DFT results

- SrMgNiF₆ [No. 163]: r²SCAN+U (remark: without LO-TO splitting) highest-frequency Γ mode without LO–TO splitting 533 cm⁻¹